Calculated properties

Q: What does PBE0-D3(BJ)//ωB97X-D3(BJ) give for dissociative electron attachment to gas-phase AsHBr2 yielding H⁻ and AsBr2 (remark: not checked against measurements)?
A: The minimum energy thermochemically required for the reaction at 0 K is 2.05 eV.

Q: What does CCSD(T)//ωB97X-D3(BJ) give for dissociative electron capture by gaseous TiFCl to give TiF + Cl⁻ (remark: not checked against measurements)?
A: The minimum energy thermochemically required for the reaction at 0 K is 1.56 eV.

Q: What does r²SCAN ΔSCF on r²SCAN+rVV10 geometries give for a Xe atom (bonded to Mo of the surface) of reacted XeF2 (split into Xe (on Mo) and 2 × F (on Mo)) on adsorbate-free Mo(110) (surface coverage 0.89 nm⁻²) (remark: not checked against measurements; other products may be lower)?
A: The Xe 3d5/2 chemical shift from xenon bonded to 2 F in the free XeF<sub>2</sub> molecule, vacuum-referenced by adding the adsorbate-free surface's work function is -4.39 eV, the initial-state contribution to ΔCEBE(Xe 3d5/2) w.r.t. Xe bonded to 2 F in an isolated XeF<sub>2</sub> molecule, with the work function φ of the adsorbate-free slab added is -2.00 eV and the screening contribution to the Xe 3d5/2 binding energy shift with respect to Xe bound to 2 F in gaseous XeF<sub>2</sub>, with the work function of the adsorbate-free surface added is -2.39 eV.

Task: estimate the r2SCAN meta-GGA result for brittle cleavage along a (111) sheet of Si solutes occupying Rh lattice sites in Rh (rhodium) in Fm-3m (Si coverage 4.0 atoms nm⁻² or 1 per 4 primitive 1×1 cells, no net cell charge, cleavage through a 2.19 Å interlayer gap).
Answer: unrelaxed separation energy at an opening displacement of 0.25 Å 0.430 J/m2, unrelaxed separation energy at an opening displacement of 0.45 Å 1.063 J/m2, unrelaxed separation energy at an opening displacement of 0.65 Å 1.713 J/m2, unrelaxed separation energy at an opening displacement of 0.9 Å 2.416 J/m2, unrelaxed separation energy at an opening displacement of 1.4 Å 3.380 J/m2 and unrelaxed separation energy at an opening displacement of 2.2 Å 4.059 J/m2

Task: estimate the PBE0-D3(BJ)//ωB97X-D3(BJ) result for gaseous PCl4 (name: phosphorus tetrachloride) (remark: not checked against measurements).
Answer: ionisation energy (vertical) 8.88 eV, AIE 6.98 eV, EA_vert 2.35 eV, adiabatic EA 3.53 eV and VDE of the anion 4.42 eV

Task: estimate the r2SCAN meta-GGA result for Zn-Ta co-doped h-BN-like AlN (16.7% Zn, 8.33% Ta of cation sites), constrained to be planar (unstressed, disorder represented by a single Al<sub>36</sub>Zn<sub>8</sub>Ta<sub>4</sub>N<sub>48</sub> quasirandom cell) (remark: not checked against measurements).
Answer: energy relative to the wurtzite phase 214.3 meV per formula unit

Task: estimate the BEEF-vdW on rev-vdW-DF2 geometries result for an ordered monolayer of the thiol C2H6S (R-SH → RS* + ½ H2, R = ethyl) on bare Cu(100) substrate (packing density 5.26 molecules/nm², 2 per supercell) (remark: not checked against measurements).
Answer: bare-surface work function Φ<sub>0</sub> 4.74 eV

Task: estimate the rev-vdW-DF2 result for an adatom of H on free-standing puckered monolayer GeS.
Answer: equilibrium charge state at midgap 1 e